First-principles data

Crystal & Space group & Method & Remark & Mixing enthalpy with respect to Cc In2Te5 and Cc Ga2Te5 [meV atom⁻¹] \\
\hline
ordered In1.5Ga0.5Te5 & #8 & PET-MAD-S 1.6+D3(BJ) (machine-learned potential) & doubtful & 1.937 \\